When Ru3PtNiAl5 [P4mm, no. 99] (+3% shear deformation between [001] and [100]) is calculated with r2SCAN+SOC, the density of states within about 0.2 eV of the Fermi energy is 0.383 states/eV per atom.
We ran DFT (LDA) on InGa4P2N2Sb [Cm, no. 8] (at 2.5 GPa) and found that its density of states within about 0.2 eV of the Fermi energy is 0.102 states/eV per atom.
When Ce2AgAuSi2 [P3m1, no. 156] is calculated with PBEsol+SOC (remark: doubtful: the average over energy may be far from the value at the Fermi level itself, and can even change the other way), the density of states within about 0.2 eV of the Fermi energy is 2.941 states/eV per atom.
We ran DFT-r2SCAN on Mo2Ru3 [P3m1] (at 8 GPa) and found that its density of states within about 0.2 eV of the Fermi energy is 0.855 states/eV per atom.
When CeBiTe [P4/nmm, no. 129] (cell parameters taken from LaBiTe) is calculated with DFT-r2SCAN, the density of states within about 0.2 eV of the Fermi energy is 1.760 states/eV per atom, the degree of spin polarisation around E_F is 97.25 % and the highest spin magnetic moment among all atomic sites is 0.963 μB.
When LaIr2Ga2 [P4/nmm, no. 129] is calculated with DFT-HSE06, the density of states within about 0.2 eV of the Fermi energy is 0.339 states/eV per atom.
We ran DFT-PBEsol on Mo5Ni [C2/m, no. 12] and found that its density of states within about 0.2 eV of the Fermi energy is 0.859 states/eV per atom.
We ran DFT-PBEsol on MgCePt2P2 [P-3m1, no. 164] and found that its density of states within about 0.2 eV of the Fermi energy is 1.541 states/eV per atom.
When IrRhNiAg [Cmm2, no. 35] is calculated with DFT (LDA), the density of states within about 0.2 eV of the Fermi energy is 1.653 states/eV per atom, the Fermi velocity averaged over the Fermi surface is 2.618 10⁵ m/s and the highest spin magnetic moment among all atomic sites is 0.000 μB.
When Hf3CoNi2Si3 [P3m1, no. 156] is calculated with LAK (remark: doubtful: the average over energy may be far from the value at the Fermi level itself, and can even change the other way), the density of states within about 0.2 eV of the Fermi energy is 0.469 states/eV per atom.
When MgNbRh2 [Fm-3m, no. 225] is calculated with DFT-PBEsol, the density of states within about 0.2 eV of the Fermi energy is 0.805 states/eV per atom, the Fermi velocity averaged over the Fermi surface is 2.781 10⁵ m/s, the C11 is 182.1 GPa, the C12 is 199.0 GPa and the C44 is 82.26 GPa.
When CaF2-type PtAl2 (+2% [111] uniaxial strain, lateral dimensions fixed) is calculated with DFT-r2SCAN, the density of states within about 0.2 eV of the Fermi energy is 0.382 states/eV per atom, the Fermi velocity averaged over the Fermi surface is 10.27 10⁵ m/s, the strain energy is 4.727 meV per atom and the applied uniaxial stress (σ > 0 for tension) is 4.189 GPa.